Calculated properties

When trigonal AlPbO₃ (P3̄1m) is calculated with PET-MAD-S 1.6 (machine-learned potential), the lowest zone-centre optic mode frequency (negative when imaginary) is 67.53 cm^-1, the lattice thermal conductivity at 300 K, averaged over x, y and z is 7.656 W/m·K, the in-plane (⊥ c) lattice thermal conductivity at 300 K is 9.185 W/m·K, the c-axis lattice thermal conductivity at 300 K is 4.597 W/m·K and the directionally averaged lattice thermal conductivity at 300 K without isotope scattering is 7.665 W/m·K.
We ran r²SCAN+D3(BJ) on hexagonal WHfS₄ (P6̄m2) (in the WMoS₄ lattice) and found that its average DOS within approximately ±0.2 eV of the Fermi level is 0.140 states/eV per atom.
When monoclinic ordered Sn₀.₇₅Ge₀.₂₅ (C2/m) is calculated with HSE06, the average DOS within approximately ±0.4 eV of the Fermi level is 0.062 states/eV per atom.
We ran rVV10 on orthorhombic VO₂At (Cmcm) (remark: without LO-TO splitting) and found that its maximum zone-center phonon frequency (no LO-TO splitting) is 621 cm^-1.